Calculated properties

formula	space group	theory	enthalpy of formation [eV atom⁻¹]
Bi2(CN2)3	R-3c	DFT (r2SCAN)	0.23